Computed values

Q: What does r²SCAN give for hydrogen at a Σ5 coincidence-site-lattice symmetric tilt boundary in fcc Rh, (310) plane and [001] tilt axis (interstitial site, solute coverage 1.09 atoms/nm²)?
A: The smallest distance between an hydrogen atom and any rhodium atom is 1.84 angstrom, the QTAIM (Bader) atomic charge of the H solute is -0.12 e and the change in grain boundary normal expansion with respect to the clean boundary is 0.02 angstrom.

Q: What does r²SCAN give for hydrogen at an interstitial site (H_i) in RhSi (rhodium silicide) [Pnma] (another low-energy site, H with 2 Rh and 2 Si neighbors, 1.55 Å from the nearest ideal Rh lattice position)?
A: The closest H-Rh contact is 1.69 angstrom and the closest H-Si contact is 1.84 angstrom.

Task: estimate the r²SCAN result for H at a vacancy trap on the Al sublattice of RhAl (rhodium aluminide) [Pm-3m] (H coordinated by 2 Rh and 1 Al).
Answer: closest H-Rh contact 1.76 angstrom, closest H-Al contact 2.05 angstrom and H–vacancy distance (vacancy on the nearest ideal Al site) 1.21 angstrom